Calculated properties

When the (110) surface of PtAu4Ag [Cmc21] (8.4 Å film) is calculated with r²SCAN, the mean distance to the nearest neighbour is 2.737 Å, the distance between the film's outermost nuclei is 7.350 Å and the shortest distance between two atoms is 2.612 Å.
We ran SCAN+rVV10 on a gold-on-zirconium substitution (Au_Zr) in zirconium monosulfide [P4/nmm] (1 in 16) (remark: doubtful: it includes the strain energy of another functional's geometry) and found that its substitution energy is 2.38 eV.
When AlZn2Y2 [P4/mbm] is calculated with PET-OMat-S (machine-learned potential), the formation energy is -0.40 eV per atom.
We ran PBEsol on Co3Rh2(11-20) [R-3m] (10.3 Å film) and found that its net magnetic moment is 1.27 μB per atom.
When ZnHgMg2S4(11-20) [P3m1] (9.9 Å film) is calculated with PBEsol, the surface energy is 0.44 J/m².
When the (311) surface of Ag [Fm-3m] (12.2 Å film) is calculated with PBEsol, the work function is 4.35 eV. As measured, Ag (Fm-3m) has a work function of 4.74 eV.
We ran HSE06 on CuNiLa2Ge2(11-20) [P-6m2] (8.3 Å film) (remark: doubtful: it includes the strain energy of another functional's geometry) and found that its surface energy is 1.31 J/m².
We ran PBEsol on the (100) surface of Cd2SnGeAs4 [I-4] (9.0 Å film) and found that its ionization potential is 4.78 eV.
When a neutral interstitial hydrogen atom (H_i) in PtTiSe3Te [P3m1] (24-atom cell) is calculated with MS-B86bl, the density of states within about 0.4 eV of the Fermi level is 0.459 states/eV per atom.
When InCu2ScO4 [C2/m] is calculated with r²SCAN, the calculated widest gap near the Fermi level is 1.471 eV and the calculated gap between filled and empty levels is 1.471 eV.
We ran PBEsol on zinc diphosphide(010) [Pna2_1] (7.6 Å film) and found that its surface energy is 1.15 J/m².
When the (101) surface of ScPd5Zn4 [P4/mmm] (9.3 Å film) is calculated with PBEsol, the calculated band gap is 0.00 eV.
When the neutral palladium self-interstitial (Pd_i) in GaPd2La5 [Fmmm] (32-atom cell) is calculated with r2SCAN+SOC, the density of states within about 0.4 eV of the Fermi level is 0.957 states/eV per atom.
We ran HSE06 on a bromine-on-selenium substitution (Br_Se) in AlGaCu2Se4 [I-42m] (1 in 16) and found that its calculated gap between filled and empty levels is 0.000 eV.
When a neutral antimony-on-calcium antisite (Sb_Ca) in Pd3Ca2Sb2 [C2/m] (28-atom cell, from the pure elements) is calculated with SevenNet-l3i5 (machine-learned potential), the formation energy is 1.46 eV.
When a neutral antimony monovacancy (V_Sb) (4-fold site) in InPd4Ca2Sb3 [P-4m2] (30-atom cell) is calculated with PBEsol, the density of states within about 0.4 eV of the Fermi level is 0.519 states/eV per atom.
When a hafnium-on-zirconium substitution (Hf_Zr) (site 2 of 2) in WTa2Zr2C5 [Cm] (1 in 6) is calculated with r²SCAN, the lattice constant a is 5.544 Å, the lattice constant b is 3.202 Å, the lattice constant c is 13.19 Å, the mean distance from the doped site to its 6 nearest neighbours is 2.306 Å and the change in volume per atom is -0.289 %.
We ran PBEsol on BaZrPd2Sb2 [P-3m1] and found that its elastic constant C33 is 85.69 GPa, its elastic constant C44 is 29.60 GPa, its Poisson's ratio (Hill average) is 0.347, its longitudinal speed of sound in a polycrystal is 3.718 km/s, its transverse speed of sound in a polycrystal is 1.798 km/s and its elastic Debye temperature is 208.5 K.
We ran PBEsol on a hafnium-on-calcium substitution (Hf_Ca) in IrCaB [C2/m] (1 in 12) and found that its density of states within about 0.4 eV of the Fermi level is 0.364 states/eV per atom.
We ran LDA on PtZr2Ge(010) [P2_1/m] (7.8 Å film) and found that its calculated band gap is 0.00 eV.
We ran r²SCAN on CrTa5(110) [C2/m] (9.1 Å film) and found that its mean distance to the nearest neighbour is 2.608 Å, its distance between the film's outermost nuclei is 7.824 Å and its shortest distance between two atoms is 2.472 Å.
When the (001) surface of gamma-LiFeO2 [I41/amd] (8.1 Å film) is calculated with r²SCAN, the net magnetic moment is 1.23 μB per atom.
We ran LDA on a neutral iodine monovacancy (V_I) (3-fold site) in vacancy-ordered double perovskite rubidium hexaiodotellurate(IV) [P4/mnc] (36-atom cell, from the pure elements) (remark: doubtful: it includes the strain energy of another functional's geometry) and found that its formation energy is 1.66 eV.
When D022 VAl3 [I4/mmm] is calculated with SCAN+rVV10, the density of states within about 0.4 eV of the Fermi level is 0.252 states/eV per atom.
When the (010) surface of PbSn5Te6 [C2/m] (13.4 Å film) is calculated with HSEsol, the ionization potential is 4.81 eV.
We ran r²SCAN on moly disilicide(001) [Pnma] (16.7 Å film) and found that its density of states within about 0.2 eV of the Fermi level is 0.163 states/eV per atom.
We ran PBEsol on a lead-on-antimony substitution (Pb_Sb) in CdSb2 [P-3m1] (1 in 18) and found that its substitution energy is 0.03 eV.
We ran r2SCAN+SOC on SnCa2Ba(001) [Cmcm] (13.5 Å film) and found that its density of states within about 0.2 eV of the Fermi level is 0.917 states/eV per atom.
We ran PBEsol on VYN2(11-20) [P6_3/mmc] (7.7 Å film) (remark: doubtful) and found that its work function is 2.86 eV.
When Br substituting for Te (site 2 of 3) in a sheet of Bi2Te3 (1 in 18) is calculated with LDA (remark: doubtful), the work function is 4.28 eV.
We ran MACE-MPA-0 (machine-learned potential) on W5Ti2 [R-3m] and found that its shear modulus (Hill average) is 104.9 GPa, its Young's modulus (Hill average) is 278.3 GPa, its elastic constant C11 is 406.2 GPa, its elastic constant C12 is 194.4 GPa, its elastic constant C13 is 207.1 GPa and its elastic constant C33 is 376.9 GPa.
We ran r²SCAN on a neutral arsenic monovacancy (V_As) (site 2 of 6) in Al2Ga3InAs6 [Pm] (48-atom cell, from the pure elements) (remark: doubtful) and found that its formation energy is 4.38 eV.